Calculated properties

When the AcNbO4(114) surface in No. 88 is calculated with r²SCAN, the surface formation energy is 0.93 J/m2. When the GaRhO3(10-16) surface in No. 194 is calculated with r²SCAN (remark: may be polar), the surface formation energy is 1.92 J/m2. When the K4ZnO3(010) surface in No. 2 is calculated with r²SCAN, the surface formation energy is 0.30 J/m2. When the (112) surface of Sr4LaAsSe4 in I4/mmm is calculated with r²SCAN+rVV10, the surface formation energy is 0.67 J/m2. When the (01-13) surface of Ba2CaTe3 in P-3m1 is calculated with r²SCAN+rVV10, the surface formation energy is 0.52 J/m2. When the BiAsS4(10-4) surface in No. 4 is calculated with r²SCAN+rVV10 (remark: perhaps lowered by a distortion), the surface formation energy is 0.19 J/m2. When the (10-14) surface of Mg3Ni5Pt in R-3m is calculated with r²SCAN, the surface formation energy is 1.84 J/m2. We ran r²SCAN on the (01-13) surface of Hf6(CN2)C2N3 in P-3m1 and found that its surface formation energy is 1.72 J/m2. We ran r²SCAN on the Cr3Ta9S16(10-12) surface in No. 164 and found that its surface formation energy is 1.10 J/m2. We ran r²SCAN on the Zr2Pb(11-20) surface in No. 194 and found that its surface formation energy is 1.21 J/m2. When the (01-12) surface of Au4Ti3O8 in R-3m is calculated with r²SCAN, the surface formation energy is 0.61 J/m2. When the LiScTe2(10-17) surface in No. 166 is calculated with r²SCAN, the surface formation energy is 0.33 J/m2. When the Cs12Ag5BiCuV5Te20Se4(012) surface in No. 22 is calculated with r²SCAN+rVV10, the surface formation energy is 0.23 J/m2. When the MgZnPtO4(110) surface in No. 74 is calculated with r²SCAN, the surface formation energy is 1.68 J/m2. When the (010) facet of CuO (copper monoxide) in No. 14 is calculated with r²SCAN+U+rVV10, the surface formation energy is 1.31 J/m2. We ran r²SCAN+U+rVV10 on the (02-27) surface of RbFe(CO3)2 in R3 and found that its surface formation energy is 0.50 J/m2. We ran r²SCAN on the cubic zirconium oxide sulfide(221) surface and found that its surface formation energy is 0.95 J/m2. We ran r²SCAN on the (001) facet of RhAl (rhodium aluminide) in No. 62 and found that its surface formation energy is 1.63 J/m2. We ran r²SCAN+rVV10 on the (123) surface of BeMoO4 in I-4 (remark: may be polar) and found that its surface formation energy is 0.58 J/m2. When the (100) surface of KNb2O4 in Pmma is calculated with r²SCAN, the surface formation energy is 0.41 J/m2. When the LaAl3Te6(100) surface in No. 130 is calculated with r²SCAN+rVV10, the surface formation energy is 0.31 J/m2. When the LaPaNi2Si2(0001) surface in No. 164 (without spin polarization) is calculated with r²SCAN (remark: perhaps lowered by a distortion), the surface formation energy is 1.37 J/m2. When the CsBiO2(100) surface in No. 57 is calculated with r²SCAN, the surface formation energy is 0.06 J/m2. We ran r²SCAN on the Na3AuO2(001) surface in No. 136 and found that its surface formation energy is 0.41 J/m2.